Calculated properties

formula; space group; functional; mean Bader charge (V) [e]; mean Bader charge (Fe) [e]; mean Bader charge (P) [e]
VFeP; P21/m; r²SCAN; 1.18; 0.03; -1.21